{"compound": "tetragonal Ni4AuGa3", "space_group": "P4/mmm", "method": "r2SCAN", "electric field gradient V_zz at Au [×10²¹ V/m²]": -9.57, "asymmetry parameter η of the Au EFG tensor": 0.00}